Calculated properties

## substrate-free HfO2 film 6 cation layers thick, cut parallel to the (101) plane of the tetragonal P42/nmc crystal, planes indexed in a 3.6 Å × 3.6 Å × 5.2 Å cell, no surface passivation, 2 substitutional Sm (Hf site, 2nd cation layer) and 1 vacant O site per 45 Å² cell
LDA on r2SCAN+rVV10 geometries results
remark: not checked against measurements; the doped film is only metastable
solution energy (taking up bixbyite Sm2O3 and giving off monoclinic HfO2): -0.724 eV per Sm
E_vac offset change vs. undoped film (dopant-side face − far face): -1.19 eV